| Crystal | Space group | Theory | Remark | Result |
|---|---|---|---|---|
| TbSBr | P4/nmm | PBEsol+U | - | hole effective mass m_h* harmonically averaged over directions 0.539 m0; C11 97.49 GPa; C12 58.77 GPa; C13 45.25 GPa; C33 157.9 GPa; C44 -21.54 GPa |
| TiAsPO6F2 | P3m1 | HLE17 | doubtful | hole effective mass m_h* harmonically averaged over directions 2.425 m0 |